Relaxed structures from a DFT study of Ni(cyclo[CCHCHCHCH]) adsorbed on Al-terminated NiAl(100)

They can include metastable forms and reference structures, such as a clean host or a free molecule. Learned potentials proposed many of the starting structures, and made any amorphous part.

A slab (Al48C5H4Ni37), relaxed in rev-vdW-DF2 with the first 48 atoms held:
94
Lattice="10.3862 0 0 -3.9947 9.5872 0 0 0 25" pbc="T T F"
Al 1.997 0.4 6
Al 5.992 1.198 6
Al -0.399 1.997 6
Al 3.595 2.796 6
Al 7.59 3.595 6
Al 1.198 4.394 6
Al 5.193 5.193 6
Al -1.198 5.992 6
Al 2.796 6.791 6
Al 6.791 7.59 6
Al 0.399 8.389 6
Al 4.394 9.188 6
Ni 0 0 7.44
Ni 3.995 0.799 7.44
Ni 7.989 1.598 7.44
Ni 1.598 2.397 7.44
Ni 5.593 3.196 7.44
Ni -0.799 3.995 7.44
Ni 3.196 4.794 7.44
Ni 7.19 5.593 7.44
Ni 0.799 6.392 7.44
Ni 4.794 7.19 7.44
Ni -1.598 7.989 7.44
Ni 2.397 8.788 7.44
Al 1.997 0.4 8.881
Al 5.992 1.198 8.881
Al -0.399 1.997 8.881
Al 3.595 2.796 8.881
Al 7.59 3.595 8.881
Al 1.198 4.394 8.881
Al 5.193 5.193 8.881
Al -1.198 5.992 8.881
Al 2.796 6.791 8.881
Al 6.791 7.59 8.881
Al 0.399 8.389 8.881
Al 4.394 9.188 8.881
Ni 0 0 10.321
Ni 3.995 0.799 10.321
Ni 7.989 1.598 10.321
Ni 1.598 2.397 10.321
Ni 5.593 3.196 10.321
Ni -0.799 3.995 10.321
Ni 3.196 4.794 10.321
Ni 7.19 5.593 10.321
Ni 0.799 6.392 10.321
Ni 4.794 7.19 10.321
Ni -1.598 7.989 10.321
Ni 2.397 8.788 10.321
Al 1.981 0.396 11.742
Al 3.594 2.809 11.737
Al 5.176 5.178 11.739
Al 6.795 7.61 11.739
Al 6.015 1.206 11.762
Al -0.42 1.998 11.795
Al 7.606 3.556 11.781
Al 1.179 4.401 11.779
Al -1.173 5.988 11.776
Al 2.789 6.792 11.786
Al 0.408 8.382 11.752
Al 4.398 9.202 11.807
Ni 3.978 0.823 13.116
Ni 7.182 5.586 13.078
Ni 1.615 2.385 13.184
Ni 5.595 3.2 13.227
Ni 3.167 4.778 13.222
Ni 4.828 7.159 13.191
Ni -1.585 7.992 13.208
Ni 2.389 8.806 13.199
Ni -0.844 4.021 13.325
Ni 0.821 6.421 13.317
Ni -3.991 9.583 13.272
Ni 7.988 1.552 13.417
Al 2.033 0.402 14.582
Al 5.92 1.186 14.608
Al -0.352 2.007 14.632
Al 3.594 2.761 14.584
Al 1.217 4.366 14.621
Al 5.176 5.116 14.601
Al 6.87 7.538 14.581
Al 0.396 8.467 14.589
Al 7.533 3.635 14.674
Al -1.133 6.035 14.693
Al 2.786 6.806 14.684
Al 4.388 9.133 14.767
Ni 4.893 7.05 15.826
C -2.396 6.039 16.228
C 7.171 4.774 16.378
C 5.793 5.292 16.844
C 7.296 7.073 16.902
H -2.68 8.066 17.11
H 7.604 4.163 17.202
H 5.097 4.604 17.335
C 6.008 6.62 17.4
H 5.502 7.036 18.274

A slab (Al48C5H4Ni37), relaxed in rev-vdW-DF2 with the first 48 atoms held:
94
Lattice="10.3862 0 0 -3.9947 9.5872 0 0 0 25" pbc="T T F"
Al 1.997 0.4 6
Al 5.992 1.198 6
Al -0.399 1.997 6
Al 3.595 2.796 6
Al 7.59 3.595 6
Al 1.198 4.394 6
Al 5.193 5.193 6
Al -1.198 5.992 6
Al 2.796 6.791 6
Al 6.791 7.59 6
Al 0.399 8.389 6
Al 4.394 9.188 6
Ni 0 0 7.44
Ni 3.995 0.799 7.44
Ni 7.989 1.598 7.44
Ni 1.598 2.397 7.44
Ni 5.593 3.196 7.44
Ni -0.799 3.995 7.44
Ni 3.196 4.794 7.44
Ni 7.19 5.593 7.44
Ni 0.799 6.392 7.44
Ni 4.794 7.19 7.44
Ni -1.598 7.989 7.44
Ni 2.397 8.788 7.44
Al 1.997 0.4 8.881
Al 5.992 1.198 8.881
Al -0.399 1.997 8.881
Al 3.595 2.796 8.881
Al 7.59 3.595 8.881
Al 1.198 4.394 8.881
Al 5.193 5.193 8.881
Al -1.198 5.992 8.881
Al 2.796 6.791 8.881
Al 6.791 7.59 8.881
Al 0.399 8.389 8.881
Al 4.394 9.188 8.881
Ni 0 0 10.321
Ni 3.995 0.799 10.321
Ni 7.989 1.598 10.321
Ni 1.598 2.397 10.321
Ni 5.593 3.196 10.321
Ni -0.799 3.995 10.321
Ni 3.196 4.794 10.321
Ni 7.19 5.593 10.321
Ni 0.799 6.392 10.321
Ni 4.794 7.19 10.321
Ni -1.598 7.989 10.321
Ni 2.397 8.788 10.321
Al 5.989 1.175 11.747
Al 3.58 2.796 11.741
Al 1.993 0.377 11.787
Al -0.403 2.015 11.765
Al 7.603 3.614 11.753
Al 1.204 4.395 11.78
Al 5.215 5.224 11.764
Al -1.192 5.989 11.788
Al 2.799 6.799 11.795
Al 6.791 7.591 11.791
Al 0.399 8.376 11.787
Al 4.373 9.17 11.78
Ni 5.597 3.193 13.13
Ni 10.346 0.047 13.197
Ni 3.995 0.83 13.169
Ni 7.937 1.605 13.18
Ni 3.253 4.771 13.187
Ni 1.597 2.363 13.282
Ni -0.784 4.005 13.269
Ni 7.23 5.604 13.298
Ni 0.776 6.387 13.313
Ni 4.81 7.212 13.347
Ni -1.581 7.913 13.298
Ni 2.372 8.777 13.344
Al 5.954 1.239 14.615
Al -0.456 2.012 14.623
Al 3.645 2.795 14.602
Al 7.544 3.559 14.586
Al 1.277 4.369 14.6
Al 5.224 5.153 14.602
Al 2.799 6.734 14.625
Al 6.796 7.664 14.632
Al 0.362 8.461 14.634
Al 4.387 9.253 14.635
Al 1.984 0.452 14.657
Al -1.164 5.837 14.794
Ni -1.639 8.173 15.964
C -1.242 6.281 16.735
H 6.918 6.252 17.12
H 0.812 7.145 17.109
C -2.511 6.76 17.247
C -0.268 7.229 17.238
C -2.317 7.974 17.989
C -0.927 8.265 17.984
H -3.092 8.557 18.482
H -0.448 9.11 18.473

A slab (Al48C5H4Ni37), relaxed in rev-vdW-DF2 with the first 48 atoms held:
94
Lattice="10.3862 0 0 -3.9947 9.5872 0 0 0 25" pbc="T T F"
Al 1.997 0.4 6
Al 5.992 1.198 6
Al -0.399 1.997 6
Al 3.595 2.796 6
Al 7.59 3.595 6
Al 1.198 4.394 6
Al 5.193 5.193 6
Al -1.198 5.992 6
Al 2.796 6.791 6
Al 6.791 7.59 6
Al 0.399 8.389 6
Al 4.394 9.188 6
Ni 0 0 7.44
Ni 3.995 0.799 7.44
Ni 7.989 1.598 7.44
Ni 1.598 2.397 7.44
Ni 5.593 3.196 7.44
Ni -0.799 3.995 7.44
Ni 3.196 4.794 7.44
Ni 7.19 5.593 7.44
Ni 0.799 6.392 7.44
Ni 4.794 7.19 7.44
Ni -1.598 7.989 7.44
Ni 2.397 8.788 7.44
Al 1.997 0.4 8.881
Al 5.992 1.198 8.881
Al -0.399 1.997 8.881
Al 3.595 2.796 8.881
Al 7.59 3.595 8.881
Al 1.198 4.394 8.881
Al 5.193 5.193 8.881
Al -1.198 5.992 8.881
Al 2.796 6.791 8.881
Al 6.791 7.59 8.881
Al 0.399 8.389 8.881
Al 4.394 9.188 8.881
Ni 0 0 10.321
Ni 3.995 0.799 10.321
Ni 7.989 1.598 10.321
Ni 1.598 2.397 10.321
Ni 5.593 3.196 10.321
Ni -0.799 3.995 10.321
Ni 3.196 4.794 10.321
Ni 7.19 5.593 10.321
Ni 0.799 6.392 10.321
Ni 4.794 7.19 10.321
Ni -1.598 7.989 10.321
Ni 2.397 8.788 10.321
Al -0.392 2.003 11.749
Al 4.393 9.178 11.748
Al 2.034 0.402 11.765
Al 5.959 1.201 11.786
Al 3.578 2.778 11.767
Al 7.576 3.625 11.787
Al 1.18 4.372 11.752
Al 5.204 5.216 11.767
Al -1.208 5.981 11.782
Al 2.811 6.816 11.751
Al 6.804 7.555 11.766
Al 0.405 8.402 11.78
Ni 7.982 1.602 13.102
Ni 3.166 4.815 13.131
Ni 5.539 3.231 13.169
Ni 0.841 6.365 13.17
Ni -1.587 7.984 13.235
Ni -3.948 9.558 13.166
Ni 1.577 2.36 13.269
Ni -0.828 3.978 13.274
Ni 4.821 7.222 13.269
Ni 2.399 8.82 13.267
Ni 4.02 0.812 13.393
Ni 7.19 5.563 13.398
Al 1.982 0.374 14.648
Al -0.428 1.953 14.579
Al 3.572 2.868 14.614
Al 1.214 4.386 14.586
Al 5.119 5.186 14.616
Al -1.132 5.994 14.616
Al 2.811 6.781 14.586
Al 6.81 7.618 14.644
Al 0.424 8.329 14.616
Al 4.42 9.229 14.574
Al 6.015 1.267 14.721
Al 7.534 3.543 14.722
Ni 8.074 1.534 15.953
C 9.555 0.554 16.702
C 0.527 1.022 16.799
C -3.338 8.301 16.834
C 5.679 8.708 16.803
C -2.54 9.519 16.827
H 0.823 2.067 16.919
H 4.841 8.018 16.923
H -2.97 7.353 17.234
H -1.53 9.564 17.242

A slab (Al48C5H4Ni37), relaxed in rev-vdW-DF2 with the first 48 atoms held:
94
Lattice="10.3862 0 0 -3.9947 9.5872 0 0 0 25" pbc="T T F"
Al 1.997 0.4 6
Al 5.992 1.198 6
Al -0.399 1.997 6
Al 3.595 2.796 6
Al 7.59 3.595 6
Al 1.198 4.394 6
Al 5.193 5.193 6
Al -1.198 5.992 6
Al 2.796 6.791 6
Al 6.791 7.59 6
Al 0.399 8.389 6
Al 4.394 9.188 6
Ni 0 0 7.44
Ni 3.995 0.799 7.44
Ni 7.989 1.598 7.44
Ni 1.598 2.397 7.44
Ni 5.593 3.196 7.44
Ni -0.799 3.995 7.44
Ni 3.196 4.794 7.44
Ni 7.19 5.593 7.44
Ni 0.799 6.392 7.44
Ni 4.794 7.19 7.44
Ni -1.598 7.989 7.44
Ni 2.397 8.788 7.44
Al 1.997 0.4 8.881
Al 5.992 1.198 8.881
Al -0.399 1.997 8.881
Al 3.595 2.796 8.881
Al 7.59 3.595 8.881
Al 1.198 4.394 8.881
Al 5.193 5.193 8.881
Al -1.198 5.992 8.881
Al 2.796 6.791 8.881
Al 6.791 7.59 8.881
Al 0.399 8.389 8.881
Al 4.394 9.188 8.881
Ni 0 0 10.321
Ni 3.995 0.799 10.321
Ni 7.989 1.598 10.321
Ni 1.598 2.397 10.321
Ni 5.593 3.196 10.321
Ni -0.799 3.995 10.321
Ni 3.196 4.794 10.321
Ni 7.19 5.593 10.321
Ni 0.799 6.392 10.321
Ni 4.794 7.19 10.321
Ni -1.598 7.989 10.321
Ni 2.397 8.788 10.321
Al -1.199 5.982 11.748
Al 0.407 8.395 11.749
Al 1.984 0.429 11.788
Al 5.974 1.177 11.752
Al -0.388 2.021 11.768
Al 3.585 2.785 11.782
Al 7.604 3.621 11.751
Al 1.212 4.359 11.766
Al 5.199 5.207 11.78
Al 2.833 6.793 11.765
Al 6.759 7.593 11.786
Al 4.377 9.171 11.767
Ni 7.961 1.621 13.131
Ni -1.605 7.994 13.102
Ni 10.333 0.036 13.169
Ni 5.635 3.17 13.17
Ni 3.207 4.788 13.236
Ni 0.846 6.363 13.166
Ni 3.967 0.782 13.276
Ni -0.771 4.026 13.271
Ni 7.193 5.625 13.266
Ni 2.376 8.752 13.267
Ni 1.597 2.368 13.4
Ni 4.819 7.204 13.391
Al 6.009 1.191 14.585
Al -0.473 1.99 14.618
Al 3.662 2.799 14.617
Al 7.604 3.587 14.587
Al 1.218 4.425 14.643
Al 5.219 5.135 14.616
Al -1.174 6.033 14.573
Al 2.784 6.767 14.649
Al 0.372 8.343 14.579
Al 4.371 9.26 14.614
Al 1.943 0.346 14.724
Al 6.813 7.659 14.719
Ni -1.515 7.922 15.953
C -0.028 6.95 16.702
C 1.478 5.126 16.841
C 0.106 5.518 16.808
C 2.265 6.35 16.825
C 1.325 7.432 16.795
H -0.725 4.819 16.93
H 1.61 8.48 16.912
H 1.858 4.181 17.236
H 3.272 6.409 17.245
